compound	symmetry	system	theory	remark	result
HfRuCoZn	F-43m	-	MACE-MPA-0 (machine-learned potential)	-	VRH shear modulus G 69.21 GPa; Young's modulus (Voigt–Reuss–Hill average) 183.9 GPa; second-order elastic constant C11 245.9 GPa; second-order elastic constant C12 145.3 GPa; second-order elastic constant C44 85.71 GPa; Poisson's ratio (Voigt–Reuss–Hill average) 0.329
W4Se5Te3	P3m1	-	r²SCAN+rVV10	-	cell length a 3.384 angstrom; c lattice constant 27.13 angstrom; ρ 9.337 g/cm^3; average nearest-neighbor distance 2.598 angstrom; minimum distance from W to its nearest neighbors 2.540 angstrom; longest W–neighbour distance in the first coordination sphere 2.706 angstrom
CaMg2H6	P4/mmm	-	r²SCAN	-	electron effective mass 0.51 m₀
Na2TeI6	P-31m	-	HSE06+D3	without LO-TO splitting	highest Γ-point phonon frequency 179 1/cm
Mo3Pb	Pm-3n	-	r²SCAN	without LO-TO splitting	highest Γ-point phonon frequency 213 1/cm
SrHfN2	P4/nmm	-	GLLB-SC	-	theoretical energy band gap 3.2 eV
T′-phase lanthanum cuprate	-	biaxial ε∥ = -1.5%, (100) plane	PBEsol+DMFT	-	largest lasting magnetic moment of any d shell in the paramagnetic regime 0.159 Bohr magnetons; largest unscreened (instantaneous) d-shell local moment 0.735 Bohr magnetons; quasiparticle mass enhancement 1.496
MoW3	P4/mmm	-	HISS	-	theoretical energy band gap 0.0 eV
HfTa2W3	P-3m1	-	PET-OMat-S (machine-learned potential)	-	VRH shear modulus G 52.12 GPa; Young's modulus (Voigt–Reuss–Hill average) 144.4 GPa; second-order elastic constant C11 275.5 GPa; second-order elastic constant C12 176.8 GPa; second-order elastic constant C13 175.5 GPa; second-order elastic constant C33 285.6 GPa
Al4Si3GeP4	Cm	-	AK13	-	electron effective mass 0.41 m₀
KGaAsH	P3m1	-	PET-OMAD-S (machine-learned potential)	without LO-TO splitting	highest Γ-point phonon frequency 1542 1/cm
orthorhombic yttrium orthoaluminate	-	under uniaxial strain of +2.4% in the [100] direction, other dimensions fixed	r²SCAN	-	average nearest-neighbor distance 1.983 angstrom; minimum distance from Y to its nearest neighbors 2.265 angstrom; longest Y–neighbour distance in the first coordination sphere 2.574 angstrom